At the HISS+SOC level, SrCa4CdS6 (C2/m, monoclinic) (remark: without LO-TO splitting) shows a highest zone-center phonon of 279 cm-1.